With r²SCAN, we obtain for Si5GeC4 in #44 (-2% uniaxial strain along [100]) a maximum first-shell bond length around carbon of 1.954 Å and an average strain perpendicular to the loading direction of 0.427 %.
Calculations on NbZr5C5 in #12 (+1.5% uniaxial strain along [001]) with HSEsol yield an average DOS within approximately ±0.4 eV of the Fermi level of 0.254 states/eV per atom, a strain-induced change in total energy of 3.540 meV atom⁻¹ and a uniaxial stress (tension positive) of 5.667 GPa.
With r²SCAN, we obtain for MgP2O6 in #12 an average distance from the P site to its 5 nearest neighbors of 1.660 Å.
With PBEsol, we obtain for Na2YSbTe4 in P2/m (remark: doubtful) an electron effective mass of 0.18 m0.
Calculations on SnCoAu2 in #225 with r²SCAN (remark: not the ground state; doubtful) yield an average volume per atom of 17.6 Å^3/atom.
With HSE06, we obtain for Cd3NbAu4 in P4/mmm an average DOS within approximately ±0.2 eV of the Fermi level of 0.332 states/eV per atom, a G_VRH of 37.56 GPa, an isotropic Young's modulus in the Voigt–Reuss–Hill (VRH) scheme of 101.9 GPa, an elastic constant C11 of 164.0 GPa, an elastic constant C12 of 81.77 GPa and an elastic constant C13 of 105.9 GPa.
With rev-vdW-DF2, we obtain for SeO2 in #135 (at 1.5 GPa) a strong-absorption onset (α = 10 μm⁻¹) of 3.738 eV, a 589 nm reflectivity of 16.93 %, an index of refraction at 589 nm of 2.398, an Im(ñ) at 589 nm of 0.000, an index of refraction at 193 nm of 1.630 and an Im(ñ) at 193 nm of 1.536. Measurements on SeO2 (P42/mbc) at ambient pressure find a refractive index of 1.76 (at 589 nm).
With optB88-vdW, we obtain for NpSb in #225 a formation enthalpy of -0.21 eV per atom.
With r²SCAN, we obtain for GeSiO4 in #109 (+3% biaxial strain in the (001) plane) an average volume per atom of 8.9 Å^3/atom.
Calculations on C5FeTe5 in #15 with r2SCAN+rVV10 yield a formation enthalpy of 1.40 eV per atom.
Calculations on VNbTaO6 in #8 (spins 120° spiral) with WC yield a magnetization M of 0.00 μB per atom.
With vdW-DF3-opt2, we obtain for CdTlSbBr6 in #149 an electron effective mass of 0.98 m0.
Calculations on SnPbS2 in #38 (+2% biaxial strain in the (001) plane) with GW (G0W0 from r2SCAN) (remark: doubtful: the k-points may have missed a band edge, or a crossing of bands) yield a computed energy band gap of 1.26 eV. Measurements on unstrained SnPbS2 (Pnma) find an optical gap of 1.05 eV.
With PBEsol+SOC, we obtain for CuLaSb2O7Cl in #123 (at 6 GPa) a largest single-site spin moment (m_max) of 0.550 Bohr magnetons and a maximum absolute local orbital moment of 0.037 Bohr magnetons.
With PET-OMat-S (machine-learned potential), we obtain for Li3Ni12Co in #123 an average volume per atom of 10.7 Å^3/atom.
With PET-OMat-S (machine-learned potential), we obtain for BiTaMg in #129 (remark: doubtful: the cell is unstable against strain in DFT) a G_VRH of 19.79 GPa, an isotropic Young's modulus in the Voigt–Reuss–Hill (VRH) scheme of 54.38 GPa, an elastic constant C11 of 102.7 GPa, an elastic constant C12 of 95.10 GPa, an elastic constant C13 of 39.85 GPa and an elastic constant C33 of 104.5 GPa.
With GFN1-xTB (tight binding), we obtain for B7NP6 in #119 a lowest ω_opt(Γ) (< 0 if imaginary) of 116.0 cm^-1.
With SOGGA, we obtain for Ga2Li2SiS6 in #9 a harmonic average of the effective mass of holes over crystal directions of 0.926 m0.
With MACE-MPA-0 (machine-learned potential), we obtain for ScMn2Ga4 in I4/mmm (remark: without LO-TO splitting) a top zone-centre optical mode of 277 cm^-1.
With HSE06, we obtain for Si5Ge4Sn in #44 a computed energy band gap of 0.61 eV.
Calculations on W2Ir3Zn in P4/mmm with PBEsol yield a lattice constant a of 2.791 Å, a unit-cell parameter c of 11.08 Å, a ρ of 19.43 g/cc and an avg. NN distance rNN of 2.686 Å.
With PBE+U, we obtain for VHgF5 in #15 a magnetization M of 0.00 μB per atom.
Calculations on Zn4FeHf in #216 with BLYP yield a computed energy band gap of 0.52 eV.
With MEAM (force field), we obtain for Cu2Pt3 in #166 an incompressibility of 210 GPa.